RPBE predicts that a single Zn adatom on Co(0001) has a distance to the closest Co atom at the energetically most favorable site of 2.51 Å, a perpendicular height over the clean surface's highest atom, in the most favorable site of 2.05 Å, a QTAIM (Bader) charge at the minimum-energy site of 0.16 e, a magnitude of the adatom's Hirshfeld magnetic moment (spin only) at the lowest-energy site of 0.03 μ_B and a hcp-site energy referenced to the fcc site of 0.025 eV.